1. β-Si3N4(10-10) (bare, then 2 N exchanged for 3 O, 3.0/nm²), recoil ejection of Si from the surface, kick along the outward normal to Si, 1 Si-N and 3 Si-O bonds to the surface, 1.04 Å below the highest atom, 1.32 nm² cell at 0 K, one trajectory at 22.08 eV recoil: r2SCAN molecular dynamics sphere-integrated magnetic moment on the Si after 4.48 fs 0.00 μ_B, sphere-integrated magnetic moment on the Si after 9.55 fs 0.26 μ_B, sphere-integrated magnetic moment on the Si after 14.19 fs 0.15 μ_B, sphere-integrated magnetic moment on the Si after 20.14 fs 0.00 μ_B, sphere-integrated magnetic moment on the Si after 26.73 fs 0.01 μ_B, sphere-integrated magnetic moment on the Si after 33.18 fs 0.11 μ_B